When BeH4Mg in #141 is calculated with r2SCAN, the electric field gradient Vzz at Mg is -0.76 ×10²¹ V/m², the (Vxx − Vyy)/Vzz at the Mg site is 0.00, the magnitude of CQ(Mg) is 3.66 MHz, the highest-frequency Mg NQR line is 1.10 MHz, the electric field gradient Vzz at Be is -0.179 ×10²¹ V/m² and the (Vxx − Vyy)/Vzz at the Be site is 0.00. When La2Pd3Sn2 in #12 is calculated with r2SCAN, the electric field gradient Vzz at La is 6.87 ×10²¹ V/m², the (Vxx − Vyy)/Vzz at the La site is 0.32, the magnitude of CQ(La) is 34.2 MHz, the highest-frequency La NQR line is 7.25 MHz, the electric field gradient Vzz at Sn is -13.9 ×10²¹ V/m² and the (Vxx − Vyy)/Vzz at the Sn site is 0.32. When Ba2IrN2Rh in #47 is calculated with r2SCAN, the electric field gradient Vzz at Ba is -16.1 ×10²¹ V/m², the (Vxx − Vyy)/Vzz at the Ba site is 0.03, the magnitude of CQ(Ba) is 91.7 MHz, the highest-frequency Ba NQR line is 45.9 MHz, the electric field gradient Vzz at Rh is -16.9 ×10²¹ V/m² and the (Vxx − Vyy)/Vzz at the Rh site is 0.23. We ran r2SCAN+U on F6Ni2Pd in #162 and found that its electric field gradient Vzz at Ni is 0.00 ×10²¹ V/m², its electric field gradient Vzz at F is -9.84 ×10²¹ V/m² and its (Vxx − Vyy)/Vzz at the F site is 0.68. When Br4I2NpRb2 in #139 is calculated with r2SCAN+U, the electric field gradient Vzz at Rb is 0.72 ×10²¹ V/m², the (Vxx − Vyy)/Vzz at the Rb site is 0.00, the magnitude of CQ(Rb) is 2.33 MHz, the highest-frequency Rb NQR line is 1.17 MHz, the electric field gradient Vzz at I is 12.2 ×10²¹ V/m² and the (Vxx − Vyy)/Vzz at the I site is 0.00. When Al7Ba2Cd in #115 is calculated with r2SCAN, the electric field gradient Vzz at Ba is 2.99 ×10²¹ V/m², the (Vxx − Vyy)/Vzz at the Ba site is 0.54, the magnitude of CQ(Ba) is 17.1 MHz, the highest-frequency Ba NQR line is 8.94 MHz, the electric field gradient Vzz at Cd is -7.49 ×10²¹ V/m² and the (Vxx − Vyy)/Vzz at the Cd site is 0.00. When Ba3SeTe2 in #164 is calculated with r2SCAN+rVV10, the electric field gradient Vzz at Te is 1.68 ×10²¹ V/m², the (Vxx − Vyy)/Vzz at the Te site is 0.00, the electric field gradient Vzz at Se is -1.72 ×10²¹ V/m² and the (Vxx − Vyy)/Vzz at the Se site is 0.00. When C17H20N2O in #1 is calculated with r2SCAN+rVV10, the electric field gradient Vzz at O is -14.0 ×10²¹ V/m², the (Vxx − Vyy)/Vzz at the O site is 0.45, the magnitude of CQ(O) is 8.66 MHz and the highest-frequency O NQR line is 2.51 MHz. We ran r2SCAN+rVV10 on NiPS in #60 and found that its electric field gradient Vzz at S is 12.6 ×10²¹ V/m², its (Vxx − Vyy)/Vzz at the S site is 0.72, its magnitude of CQ(S) is 21.2 MHz and its highest-frequency S NQR line is 11.5 MHz. We ran r2SCAN+rVV10 on CaY2Po4 in P2/m and found that its electric field gradient Vzz at Ca is -0.96 ×10²¹ V/m², its (Vxx − Vyy)/Vzz at the Ca site is 0.13, its magnitude of CQ(Ca) is 0.949 MHz and its highest-frequency Ca NQR line is 0.203 MHz. When Nb2PdS2Se4 in #12 is calculated with r2SCAN+rVV10, the electric field gradient Vzz at Nb is 4.65 ×10²¹ V/m², the (Vxx − Vyy)/Vzz at the Nb site is 0.77, the magnitude of CQ(Nb) is 36.0 MHz, the highest-frequency Nb NQR line is 5.70 MHz, the electric field gradient Vzz at S is -1.34 ×10²¹ V/m² and the (Vxx − Vyy)/Vzz at the S site is 0.68. When H4Li3Rh in #63 is calculated with r2SCAN, the electric field gradient Vzz at Rh is 16.7 ×10²¹ V/m² and the (Vxx − Vyy)/Vzz at the Rh site is 0.05. We ran r2SCAN+U on Cu3NbNi4O12 in #204 and found that its electric field gradient Vzz at Cu is -8.34 ×10²¹ V/m², its (Vxx − Vyy)/Vzz at the Cu site is 0.78, its magnitude of CQ(Cu) is 44.3 MHz, its highest-frequency Cu NQR line is 24.3 MHz, its electric field gradient Vzz at Ni is -0.58 ×10²¹ V/m² and its (Vxx − Vyy)/Vzz at the Ni site is 0.00. When MgNSnY2 in #123 is calculated with r2SCAN, the electric field gradient Vzz at Y is -15.7 ×10²¹ V/m², the (Vxx − Vyy)/Vzz at the Y site is 0.20, the electric field gradient Vzz at Mg is -2.95 ×10²¹ V/m², the (Vxx − Vyy)/Vzz at the Mg site is 0.00, the magnitude of CQ(Mg) is 14.2 MHz and the highest-frequency Mg NQR line is 4.26 MHz. When AuNi3Sn4Y2 in #115 is calculated with r2SCAN, the electric field gradient Vzz at Y is 2.05 ×10²¹ V/m² and the (Vxx − Vyy)/Vzz at the Y site is 0.41. We ran r2SCAN on AgPd6Zn in #12 and found that its electric field gradient Vzz at Ag is -0.48 ×10²¹ V/m², its (Vxx − Vyy)/Vzz at the Ag site is 0.52, its electric field gradient Vzz at Zn is 0.82 ×10²¹ V/m², its (Vxx − Vyy)/Vzz at the Zn site is 0.23, its magnitude of CQ(Zn) is 2.41 MHz and its highest-frequency Zn NQR line is 0.716 MHz.